Computed values

DFT (r2SCAN) predicts that Mo substituting for Au in delta-AuSn (P63/mmc) (1 in 16) has an energy of substitution of 1.69 eV. DFT (PBEsol) predicts that bromine replacing sulfur (site 2 of 2) in Cu₂MgS₃SeSi (Cm) (substituted fraction x = 1/12) has an energy of substitution of 1.66 eV.